Calculated properties

We ran HSE06 on an O vacancy with added 2 F near the interface of amorphous SiO2 on amorphous InGaZnO4 (model 2) (5.7 Å into the amorphous SiO2 from interface 2) (remark: one site in one model; not checked against measurements) and found that its energy required to remove 2 F as free atoms, with the charge staying at 0 is 11.67 eV, its binding energy of 2 F relative to free atoms (positive = bound), with the Fermi level at the valence band maximum of amorphous InGaZnO4 is 6.53 eV, its binding energy of 2 F relative to free atoms (positive = bound), with the Fermi level at midgap of amorphous InGaZnO4 is 9.15 eV and its passivation energy gain relative to 2 free F atoms (positive = bound), for the Fermi level at E_C in a-InGaZnO4 is 11.67 eV. We ran HSE06 on V_O–2F complex near the interface of a-Al2O3 on a-In3GaZn2O8 (0.6 Å into the amorphous In3GaZn2O8 from interface 2) (remark: one site in one model; not checked against measurements) and found that its energy required to remove 2 F as free atoms, with the charge staying at 0 is 10.34 eV. When V_O–2F complex near the interface of a-Al2O3 on a-InGaZnO4 (2.0 Å into the amorphous Al2O3 from interface 2) is calculated with HISS (remark: one site in one model; a lower structure may be missing; not checked against measurements), the binding energy of 2 F relative to free atoms (positive = bound), with the Fermi level at the valence band maximum of amorphous InGaZnO4 is 2.68 eV, the binding energy of 2 F relative to free atoms (positive = bound), with the Fermi level at midgap of amorphous InGaZnO4 is 6.23 eV and the passivation energy gain relative to 2 free F atoms (positive = bound), for the Fermi level at E_C in a-InGaZnO4 is 9.78 eV. We ran HSE06 on V_O–2F complex near the interface of a-HfO2 on a-InGa3Zn2O8 (0.1 Å into the amorphous HfO2 from interface 2) (remark: one site in one model; the defect moves or rebonds away from this site; a lower structure may be missing; includes a wider rearrangement of the stack; not checked against measurements) and found that its energy required to remove 2 F as free atoms, with the charge staying at +2 is 5.03 eV and its binding energy of 2 F relative to free atoms (positive = bound), with the Fermi level at the valence band maximum of amorphous InGa3Zn2O8 is 5.03 eV. We ran HISS on V_O–2F complex near the interface of a-HfO2 on a-SiO2 (1.2 Å into the amorphous HfO2 from interface 1) (remark: one site in one model; a nearby site is lower; a lower state of another sort isn't counted; a lower structure may be missing; includes a wider rearrangement of the stack; not checked against measurements) and found that its binding energy of 2 F relative to free atoms (positive = bound), with the Fermi level at the valence band maximum of amorphous HfO2 is 3.46 eV and its binding energy of 2 F relative to free atoms (positive = bound), with the Fermi level at midgap of amorphous HfO2 is 9.81 eV. We ran r2SCAN on an O vacancy with added 2 F near the interface of Al2O3 on GaN(0001) (0.8 Å into the amorphous Al2O3 from interface 1, the Ga face, (0001), of GaN against Al2O3) (remark: one site in one model; not checked against measurements) and found that its energy required to remove 2 F as free atoms, with the charge staying at 0 is 10.95 eV and its binding energy (positive if bound) relative to 2 free F atoms (Fermi level at the CBM of GaN) is 10.95 eV. When an O vacancy with added 2 F near the interface of amorphous HfO2 on amorphous InGaZnO4 (2.4 Å into the amorphous InGaZnO4 from interface 1) is calculated with r2SCAN (remark: one site in one model; includes a wider rearrangement of the stack; not checked against measurements), the energy required to remove 2 F as free atoms, with the charge staying at 0 is 9.61 eV. We ran HISS on an O vacancy with added 2 F near the interface of orthorhombic Hf0.5Zr0.5O2(100) on amorphous SiO2 (0.7 Å into the orthorhombic Hf0.5Zr0.5O2 from interface 1) (remark: one site in one model; not checked against measurements) and found that its energy required to remove 2 F as free atoms, with the charge staying at 0 is 11.83 eV, its binding energy (positive if bound) relative to 2 free F atoms (Fermi level at the VBM of orthorhombic Hf0.5Zr0.5O2) is 1.19 eV, its binding energy (positive if bound) relative to 2 free F atoms (Fermi level at mid-gap of orthorhombic Hf0.5Zr0.5O2) is 7.64 eV and its binding energy (positive if bound) relative to 2 free F atoms (Fermi level at the CBM of orthorhombic Hf0.5Zr0.5O2) is 11.83 eV. We ran HSE06 on an O vacancy with added 2 F near the interface of amorphous HfO2 on amorphous In3GaZn2O8 (0.0 Å into the amorphous HfO2 from interface 2) (remark: one site in one model; not checked against measurements) and found that its energy required to remove 2 F as free atoms, with the charge staying at 0 is 10.11 eV. We ran HSE06 on V_O–2F complex near the interface of a-HfO2 on a-In2O3 (0.6 Å into the amorphous In2O3 from interface 1) (remark: one site in one model; a lower structure may be missing; not checked against measurements) and found that its energy required to remove 2 F as free atoms, with the charge staying at +2 is 6.18 eV, its binding energy of 2 F relative to free atoms (positive = bound), with the Fermi level at the valence band maximum of amorphous In2O3 is 6.18 eV, its binding energy of 2 F relative to free atoms (positive = bound), with the Fermi level at midgap of amorphous In2O3 is 6.39 eV and its passivation energy gain relative to 2 free F atoms (positive = bound), for the Fermi level at E_C in a-In2O3 is 8.43 eV. We ran HSE06 on an O vacancy with added 2 F near the interface of SiO2 on Si(001) (model 2) (0.2 Å into the amorphous SiO2 from interface 1) (remark: one site in one model; not checked against measurements) and found that its energy required to remove 2 F as free atoms, with the charge staying at 0 is 10.23 eV, its binding energy (positive if bound) relative to 2 free F atoms (Fermi level at the VBM of Si) is 10.23 eV, its binding energy (positive if bound) relative to 2 free F atoms (Fermi level at mid-gap of Si) is 10.23 eV and its binding energy (positive if bound) relative to 2 free F atoms (Fermi level at the CBM of Si) is 10.23 eV. We ran HSE06 on V_O–2F complex near the interface of a-Al2O3 on a-InGaZn4O7 (6.4 Å into the amorphous InGaZn4O7 from interface 1) (remark: one site in one model; not checked against measurements) and found that its energy required to remove 2 F as free atoms, with the charge staying at 0 is 9.02 eV and its passivation energy gain relative to 2 free F atoms (positive = bound), for the Fermi level at E_C in a-InGaZn4O7 is 9.02 eV.